{"compound": "InGaZnO4 in a low-density amorphous state at 4.75 g/cm³", "system": "O atom (bonded to 1 In, 2 Ga and 1 Zn at 1.88 to 2.23 Å), quenched, defect-free, sample ID 4", "method": "HSE06 on r2SCAN geometries", "remark": "such values missed their lab check; a learned potential made the glass", "¹⁷O quadrupolar coupling constant C_Q [MHz]": 4.10}